Computed values

Compound	Space group	Case	Theory	Remark	Resonance frequency for phonon scattering [THz]
3C-silicon carbide	F-43m	Cu at the Si position, neutral defect with 3 unpaired electrons	HSE06 (partly with r2SCAN force constants) + T-matrix	not checked against measurements; leaves out scattering by the defect's spin or reorientation; from a small supercell, whose images affect the defect strongly	5.1